Calculated properties

## an O vacancy near the interface of amorphous Al2O3 on amorphous InGa3Zn2O8, 1.9 Å into the amorphous Al2O3 from interface 1, at a site bonded to 2 Al + 1 Ga
TASK results
remark: one site in one model; a metastable level in HSE06; a nearby site is lower; a lower state of another sort isn't counted; a lower structure may be missing; the same calculation in HSE06 missed its lab check
(+2/+1) charge transition level above the VBM of amorphous InGa3Zn2O8: 2.71 eV

## W_Ga-H complex near the a-HfO2/a-InGa3Zn2O8 interface, 1.5 Å from interface 1 on the amorphous InGa3Zn2O8 side
DFT-HSE06 results
remark: one site in one model; one charge is only metastable; includes a wider rearrangement of the stack; this method missed its lab check
(+3/+2) charge transition level above the VBM of amorphous InGa3Zn2O8: 3.97 eV
(+1/0) charge transition level above the VBM of amorphous InGa3Zn2O8: 4.28 eV